- K2GaCl5 [I4mm]: r2SCAN+D3(BJ)-ATM mean electron mass 0.63 electron masses